When SrTiSi₃O₉ (space group P6̄c2, no. 188) is calculated with DFT-r2SCAN, the average second-order on-site IFC of Sr atoms is 65 N/m, the average second-order on-site IFC of Ti atoms is 376 N/m, the average second-order on-site IFC of Si atoms is 749 N/m and the average second-order on-site IFC of O atoms is 334 N/m. When BaVO₂(AsO₄) (space group P2₁/c, no. 14) is calculated with DFT-r2SCAN, the average second-order on-site IFC of Ba atoms is 86 N/m, the average second-order on-site IFC of V atoms is 615 N/m, the average second-order on-site IFC of As atoms is 758 N/m and the average second-order on-site IFC of O atoms is 260 N/m. We ran DFT-r2SCAN on BaSr₂O₃ (space group P3̄m1, no. 164) and found that its average second-order on-site IFC of Ba atoms is 99 N/m, its average second-order on-site IFC of Sr atoms is 111 N/m and its average second-order on-site IFC of O atoms is 76 N/m. When CaBi₂O₆ (space group P4₂/mnm, no. 136) is calculated with DFT-r2SCAN, the average second-order on-site IFC of Ca atoms is 167 N/m, the average second-order on-site IFC of Bi atoms is 388 N/m and the average second-order on-site IFC of O atoms is 167 N/m. When Y3CuSnS7 (space group P63) is calculated with DFT-r2SCAN, the average second-order on-site IFC of Y atoms is 109 N/m, the average second-order on-site IFC of Cu atoms is 107 N/m, the average second-order on-site IFC of Sn atoms is 242 N/m and the average second-order on-site IFC of S atoms is 125 N/m. We ran r2SCAN+rVV10 on ZrSeS (space group P3m1, no. 156) and found that its average second-order on-site IFC of Zr atoms is 162 N/m, its average second-order on-site IFC of Se atoms is 118 N/m and its average second-order on-site IFC of S atoms is 123 N/m. We ran r2SCAN+U on nickel arsenate (Ni₃(AsO₄)₂) (space group P1̄, no. 2) and found that its average second-order on-site IFC of Ni atoms is 184 N/m, its average second-order on-site IFC of As atoms is 734 N/m and its average second-order on-site IFC of O atoms is 268 N/m. When Cs₂VO(P₂O₇) (space group Pnma, no. 62) is calculated with r2SCAN+U, the average second-order on-site IFC of Cs atoms is 29 N/m, the average second-order on-site IFC of V atoms is 589 N/m, the average second-order on-site IFC of P atoms is 1012 N/m and the average second-order on-site IFC of O atoms is 347 N/m. When SrGe2O5 (space group Cmce) is calculated with DFT-r2SCAN, the average second-order on-site IFC of Sr atoms is 88 N/m, the average second-order on-site IFC of Ge atoms is 500 N/m and the average second-order on-site IFC of O atoms is 255 N/m. We ran DFT-r2SCAN on Ca₇CuPt₂O₁₂ (space group C2, no. 5) and found that its average second-order on-site IFC of Ca atoms is 126 N/m, its average second-order on-site IFC of Cu atoms is 202 N/m, its average second-order on-site IFC of Pt atoms is 717 N/m and its average second-order on-site IFC of O atoms is 177 N/m. When TlSmW2O8 (space group C2/c) is calculated with DFT-r2SCAN, the average second-order on-site IFC of Tl atoms is 36 N/m, the average second-order on-site IFC of Sm atoms is 202 N/m, the average second-order on-site IFC of W atoms is 802 N/m and the average second-order on-site IFC of O atoms is 251 N/m. When CuScZrSe₄ (space group Imma, no. 74) is calculated with DFT-r2SCAN, the average second-order on-site IFC of Cu atoms is 62 N/m, the average second-order on-site IFC of Sc atoms is 117 N/m, the average second-order on-site IFC of Zr atoms is 134 N/m and the average second-order on-site IFC of Se atoms is 116 N/m. We ran DFT-r2SCAN on rutile tin dioxide and found that its average second-order on-site IFC of Sn atoms is 418 N/m and its average second-order on-site IFC of O atoms is 241 N/m. When FeAs2 (space group Pnnm) is calculated with DFT-r2SCAN, the average second-order on-site IFC of Fe atoms is 258 N/m and the average second-order on-site IFC of As atoms is 205 N/m. We ran DFT-r2SCAN on Nd₃NiGaS₇ (space group P6₃, no. 173) and found that its average second-order on-site IFC of Nd atoms is 123 N/m, its average second-order on-site IFC of Ni atoms is 80 N/m, its average second-order on-site IFC of Ga atoms is 195 N/m and its average second-order on-site IFC of S atoms is 118 N/m. We ran DFT-r2SCAN on Li₃CuO₃ (space group P4₂/mnm, no. 136) and found that its average second-order on-site IFC of Li atoms is 87 N/m, its average second-order on-site IFC of Cu atoms is 425 N/m and its average second-order on-site IFC of O atoms is 206 N/m. When Ge2O3 (space group R-3) is calculated with r2SCAN+rVV10, the average second-order on-site IFC of Ge atoms is 321 N/m and the average second-order on-site IFC of O atoms is 246 N/m. We ran DFT-r2SCAN on La3GaOS5 (space group Pnma) and found that its average second-order on-site IFC of La atoms is 129 N/m, its average second-order on-site IFC of Ga atoms is 183 N/m, its average second-order on-site IFC of O atoms is 110 N/m and its average second-order on-site IFC of S atoms is 110 N/m. When Ba₂MnTaO₆ (space group I4/mmm, no. 139) is calculated with r2SCAN+U, the average second-order on-site IFC of Ba atoms is 119 N/m, the average second-order on-site IFC of Mn atoms is 273 N/m, the average second-order on-site IFC of Ta atoms is 460 N/m and the average second-order on-site IFC of O atoms is 175 N/m. When AgBO2 (space group Cc) is calculated with DFT-r2SCAN, the average second-order on-site IFC of Ag atoms is 128 N/m, the average second-order on-site IFC of B atoms is 626 N/m and the average second-order on-site IFC of O atoms is 396 N/m. When ullmannite-type BiIrSe is calculated with DFT-r2SCAN, the average second-order on-site IFC of Bi atoms is 202 N/m, the average second-order on-site IFC of Ir atoms is 228 N/m and the average second-order on-site IFC of Se atoms is 169 N/m. We ran r2SCAN+rVV10 on ordered Ba₀.₂₅Ca₀.₇₅Se (space group P4/mmm, no. 123) and found that its average second-order on-site IFC of Ba atoms is 115 N/m, its average second-order on-site IFC of Ca atoms is 61 N/m and its average second-order on-site IFC of Se atoms is 75 N/m. We ran DFT-r2SCAN on 2H-CuInO2 (space group P63/mmc) and found that its average second-order on-site IFC of Cu atoms is 173 N/m, its average second-order on-site IFC of In atoms is 264 N/m and its average second-order on-site IFC of O atoms is 214 N/m. When SrAuSi₃ (space group I4mm, no. 107) is calculated with DFT-r2SCAN, the average second-order on-site IFC of Sr atoms is 73 N/m, the average second-order on-site IFC of Au atoms is 125 N/m and the average second-order on-site IFC of Si atoms is 112 N/m.